amorphous SiO2 with 4.1 OH per nm², band of the O-H stretch of hydrogen-bonded OH bonded to Si (the highest in wavenumber of 3 such; one mode per cell) at the reacting site after the step O-H* + SiMe3(NMe2) → O-SiMe2(NMe2)* + CH4, 1.5 nm² cell
functional: r2SCAN+rVV10
remark: not checked against measurements; one small patch, and a learned potential made the glass; noisy force constants; the product may have lower forms
infrared intensity (per cell, field normal to the surface): 14 km/mol

clean, 2×1-reconstructed (001) face of silicon, band of the bend of SiH bonded to C and two Si (mixed with the skeletal bend at C bonded to four Si; antisymmetric Si-C stretch of C bonded to four Si; the lower in wavenumber of 2 such; 2 modes per cell) at the reacting site after the step SiH2Cl2(g) → SiHCl2* + H* (at the two atoms of one dimer (bare Si and bare C)), 2.4 nm² supercell
functional: rev-vdW-DF2
remark: not checked against measurements; the product may have lower forms; less sure, as it couples to atoms that were held
infrared intensity (per cell, field normal to the surface): 0.0 km/mol